Calculated properties

Q: What does optB86b-vdW on r²SCAN geometries give for diffusion of interstitial Fe in Ti2CN (I41/amd) (ordered alloy)?
A: The magnetic moment of Fe (in the lowest state) is 0 μB.